Computed values

[r2SCAN with HSE06 band edges] TaN/GaAs(110) (remark: this method failed a lab check: a barrier's change between two contacts on one III–V crystal; this method failed a lab check: a barrier's change between two nitrides or other such compounds on Si or Ge): ΦBn = 0.76 eV, ΦBp = 0.47 eV
[r2SCAN with HSE06 band edges] Rh2P/4H-SiC(0001) (remark: this method failed its lab check): ΦBn = 1.37 eV, ΦBp = 1.77 eV
[r2SCAN with hybrid band edges] a-Al0.8Ge0.2O1.6 on top of 4H-SiC (remark: a learned potential made the glass; this method failed a lab check: barrier for electrons): electron barrier height = 0.841 eV
[r2SCAN+rVV10 with HSE06 band edges] tetragonal MoO2(101) contact on ZnSe(110) (remark: this method failed a lab check: a barrier's change between two metals on one substrate): ΦBn = 0.53 eV, ΦBp = 1.81 eV
[r2SCAN with HSE06 band edges] Nb6C5/6H-SiC(0001) (remark: this method failed its lab check): ΦBn = 0.30 eV, ΦBp = 2.61 eV
[r2SCAN+rVV10 with HSE06 band edges] Cr(110) on LaAlO3(11−20) (rhombohedral perovskite structure): ΦBn = 1.11 eV
[r2SCAN with HSE06 band edges] ZrSi2 on CdS(000-1) (remark: this method failed a lab check: a barrier's change between two contacts on one III–V crystal; this method failed a lab check: a barrier's change between two nitrides or other such compounds on Si or Ge): ΦBn = 0.13 eV, ΦBp = 2.03 eV
[r2SCAN+rVV10 with HSE06 band edges] HfN(100) contact on ε-GaSe(0001) (remark: this method failed a lab check: a barrier's change between two metals on one substrate): ΦBn = 0.58 eV, ΦBp = 1.20 eV
[r2SCAN+rVV10 with HSE06 band edges] Rh(111) contact on Si2CN4(100) (remark: this method failed a lab check: a barrier's change between two metals on one substrate): ΦBn = 3.38 eV, ΦBp = 2.39 eV
[r2SCAN+rVV10 with HSE06 band edges] Au(111)/Nb2O5(100) stack: ΦBn = 0.46 eV
[r2SCAN+rVV10 with HSE06 band edges] Fddd TiSi2(001) on P63mc CdS(0001)A (remark: this method failed a lab check: a barrier's change between two metals on one substrate): ΦBn = 0.25 eV, ΦBp = 1.94 eV
[r2SCAN+rVV10 with HSE06 band edges] MnPd(101) contact on AlInN2(010) [wurtzite (10-10)] (remark: this method failed a lab check: a barrier's change between two metals on one substrate): ΦBn = 0.83 eV, ΦBp = 1.69 eV